Task: estimate the r²SCAN+rVV10 result for a freestanding HfO2 thin film with (111) surfaces and 5 cation layers derived from the cubic P-43m structure (at -6% biaxial strain, bare, held to its symmetry) (remark: this method missed its lab check; keeps its phase only while its symmetry is held).
Answer: bulk-referenced out-of-plane strain between cation planes 1 and 2 (labeled from the face with positive bound polarization charge) -4.8 %, bulk-referenced out-of-plane strain between cation planes 2 and 3 (labeled from the face with positive bound polarization charge) -2.2 %, bulk-referenced out-of-plane strain between cation planes 3 and 4 (labeled from the face with positive bound polarization charge) -2.3 % and bulk-referenced out-of-plane strain between cation planes 4 and 5 (labeled from the face with positive bound polarization charge) -2.5 %